First-principles data

PET-OMat-S+D3(BJ) (machine-learned potential) predicts that K2Ca2IBr5 [Amm2] has an arithmetic mean of the Voigt and Reuss shear moduli of 7.40 GPa, a modulus of elasticity (Hill average) of 19.77 GPa, a maximum zone-centre phonon frequency ω_max of the modelled cell of 215.6 cm^-1, a ΔE_mix vs. Cmcm KCaBr3 and Cmcm KCaI3 of 7.828 meV/atom, a Poisson's ratio (Hill) of 0.335 and a longitudinal sound speed in the polycrystalline material of 2.938 km/s.
PET-MAD-S 1.6 (machine-learned potential) predicts that RaPbSe2 [R-3m] has an arithmetic mean of the Voigt and Reuss shear moduli of 22.09 GPa, a modulus of elasticity (Hill average) of 56.10 GPa, a C11 of 70.00 GPa, a C12 of 24.14 GPa, a C13 of 29.05 GPa and a C33 of 61.51 GPa.